First-principles data

1. trigonal Sr2MgTe3 (space group No. 164), P3m1 order with 33% unlike pairs: AM05 (remark: doubtful: it includes the strain energy of another functional's geometry) energy relative to the P-3m1 ordering with 33% unlike pairs 0.027 meV atom⁻¹
2. hexagonal SrNiPdGe (space group No. 187): SevenNet-0 (machine-learned potential) (remark: without LO-TO splitting) highest-frequency Γ mode without LO–TO splitting 219 cm-1
3. tetragonal Ba4CuAuBi2 (space group No. 123): PET-OMat-S (machine-learned potential) single-crystal elastic constant C44 10.25 GPa, Poisson's ratio (Voigt–Reuss–Hill average) 0.292, longitudinal sound velocity vl (polycrystalline) 2.533 km s⁻¹, transverse elastic wave velocity in the polycrystal 1.372 km s⁻¹, Debye temperature from elastic constants 136.6 K
4. tetragonal PtLi8 (space group No. 139): PET-OMat-S (machine-learned potential) single-crystal elastic constant C44 13.05 GPa, Poisson's ratio (Voigt–Reuss–Hill average) 0.300, longitudinal sound velocity vl (polycrystalline) 3.516 km s⁻¹, transverse elastic wave velocity in the polycrystal 1.880 km s⁻¹, Debye temperature from elastic constants 243.3 K
5. hexagonal ZrCo6Ge4Si2 (space group No. 187): PBEsol average volume per atom 12 Å^3/atom
6. tetragonal Sc5Co4Pd (space group No. 123), -3% biaxial strain in the (001) plane: vdW-DF2 calculated band gap 0.0 eV
7. ZrPo (space group P63/mmc), +0.5% uniaxial strain along [1-100]: r²SCAN lowest ω_opt(Γ) (< 0 if imaginary) 92.22 cm-1
8. triclinic CuClI (space group No. 2), +1.5% uniaxial strain along [100]: OFR2 DOS near EF (about ±0.2 eV) 0.585 states/eV per atom
9. CS2 (space group R-3c), at 1 GPa: HSE06+D3 average volume per atom 25 Å^3/atom
10. cubic FeIr3 (space group No. 221), on the lattice of UIr3: PBEsol single-crystal elastic constant C12 75.55 GPa, single-crystal elastic constant C44 109.9 GPa, maximum site-projected spin moment 3.157 Bohr magnetons, Poisson's ratio (Voigt–Reuss–Hill average) 0.200, longitudinal sound velocity vl (polycrystalline) 3.871 km s⁻¹, transverse elastic wave velocity in the polycrystal 2.371 km s⁻¹
11. triclinic Ti2TaMoC3 (space group No. 2), -1% biaxial strain in the (010) plane: HSE06 calculated band gap 0.0 eV
12. trigonal Ti2Si2MoC5 (space group No. 156): r²SCAN unit-cell edge length a 3.189 Å, c 13.60 Å, mass density 4.270 g cm⁻³, mean nearest-neighbour (NN) spacing 1.944 Å
13. Sc2Se3 (space group Fddd): PBEsol average volume per atom 23 Å^3/atom
14. rhombohedral Ti3PtS8 (space group No. 166): r2SCAN+D3(BJ) calculated band gap 0.3 eV
15. V2SSe3 (space group Pmm2): r2SCAN+D3(BJ) ΔHf -0.9 eV per atom
16. MgHgZn8Se6Te4 (space group C2): SOGGA calculated band gap 0.8 eV